{"compound": "Ag4AuCu", "space_group": "C2/m", "method": "r2SCAN+D3(BJ)+SOC", "remark": "doubtful: the cell and its end members may not have kept one structure", "E_mix (ref. AuAg2 and CuAg2, both Immm) [meV per atom]": 15.17}
{"compound": "CuAu3Ag8", "space_group": "C2/m", "method": "EAM (force field)", "remark": "doubtful: the cell and its end members may not have kept one structure", "E_mix (ref. AuAg2 and CuAg2, both Immm) [meV per atom]": -4.544}